Cu3Ti-type Cu<sub>3</sub>Sn, (100) slab, 4.3 Å film / MACE-MPA-0 (machine-learned potential) / surface energy σ 0.7 J/m²
InGa<sub>2</sub>N<sub>3</sub> (#36), (100) slab, 5.0 Å film / WC (remark: doubtful: it includes the strain energy of another functional's geometry) / surface energy σ 1.9 J/m²
MgZn<sub>2</sub>Te<sub>3</sub> (#156), (11-20) slab, 6.5 Å film / r2SCAN / surface energy σ 0.3 J/m²
TiFeB2 (Pmn21), (100) surface, 6.0 Å film / PBE (remark: not the ground state) / surface energy σ 3.0 J/m²
GeC<sub>5</sub>Si<sub>2</sub> (#8), (010) slab, 6.0 Å film / r2SCAN / surface energy σ 2.3 J/m²
HfMoCN (#156), (11-20) slab, 5.9 Å film / PBE (remark: doubtful: it includes the strain energy of another functional's geometry) / surface energy σ 2.7 J/m²
Cs<sub>3</sub>OCl (#62), (010) slab, 9.0 Å film / MACE-MPA-0 (machine-learned potential) / surface energy σ 0.1 J/m²
FePtNi<sub>2</sub> (#74), (110) slab, 6.3 Å film / MACE-MPA-0 (machine-learned potential) / surface energy σ 1.8 J/m²
B19 TiPt (#51), (100) slab, 13.7 Å film / LDA (remark: doubtful: it includes the strain energy of another functional's geometry) / surface energy σ 2.2 J/m²
RuAl<sub>2</sub> (#139), (110) slab, 8.8 Å film / PET-MAD-S 1.6 (machine-learned potential) / surface energy σ 1.9 J/m²
MoSi2-type AlAu<sub>2</sub>, (001) slab, 17.5 Å film / PBE (remark: doubtful: it includes the strain energy of another functional's geometry) / surface energy σ 1.1 J/m²
CoAsP (#4), (100) slab, 10.4 Å film / PBEsol (remark: doubtful: it includes the strain energy of another functional's geometry) / surface energy σ 1.2 J/m²
Cs<sub>2</sub>PtC<sub>2</sub> (#164), (11-20) slab, 11.2 Å film / PBE (remark: doubtful: it includes the strain energy of another functional's geometry) / surface energy σ 0.2 J/m²
TiNbO<sub>4</sub> (#65), (010) slab, 10.2 Å film / vdW-DF-C09 / surface energy σ 1.0 J/m²
Ag<sub>2</sub>Cu<sub>3</sub>Al<sub>5</sub> (#12), (010) slab, 6.2 Å film / PET-OMat-S (machine-learned potential) / surface energy σ 1.0 J/m²
wurtzite aluminium arsenide, (10-10) slab, 10.4 Å film / PBEsol / surface energy σ 0.7 J/m²